At the DFT (r2SCAN) level, the 24 Zn atoms in a-InGaZnO4 (cooling rate 3 K/ps) (defect-free, melt-quenched sample 7) (remark: such values missed their lab check; a learned potential made the glass) shows an avg. ⁶⁷Zn QCC magnitude (C_Q, all sites) of 21.1 MHz, a mean absolute ⁶⁷Zn C_Q of the 21 ZnO4 sites of 21.9 MHz and a mean absolute ⁶⁷Zn C_Q of the 3 ZnO5 sites of 15.4 MHz.
At the r2SCAN with semicore states level, amorphous indium-zinc oxide (1:1 In:Zn) (no defects introduced) (remark: such values missed their lab check; a learned potential made the glass) shows a mean size of the quadrupole coupling C_Q of ⁶⁷Zn (highest of 4 quenched samples) of 23.0 MHz and a scatter (1σ) of the mean size of the quadrupole coupling C_Q of ⁶⁷Zn (over 4 quenched samples) of 1.6 MHz.